Simulation summary

Calculations on H<sub>i</sub> in Cu<sub>3</sub>Hg<sub>3</sub>Be<sub>3</sub>Al<sub>2</sub>BTe<sub>12</sub> [I-4, no. 82] with the study of a defect (r²SCAN, against HSE06's band edges) yield a ΔH<sub>f</sub> of the defect at E<sub>F</sub> = E<sub>VBM</sub> + E<sub>g</sub>/2 in its most favorable growth limit of 0.32 eV.

Calculations on Y<sub>2</sub>Be<sub>17</sub> [R-3m, no. 166] with DFT-r2SCAN yield a calculated band gap E<sub>g</sub> of 0.00 eV.

Calculations on TiTaVO<sub>6</sub> [P4<sub>2</sub>nm, no. 102] with r²SCAN+U yield a modulus of rigidity (G) of 93 GPa and a Young's modulus of 247 GPa.

With r²SCAN+rVV10, we obtain for LiAl<sub>2</sub>SbTe<sub>2</sub> [Cmc2<sub>1</sub>, no. 36] a modulus of rigidity (G) of 17 GPa and a Young's modulus of 44 GPa.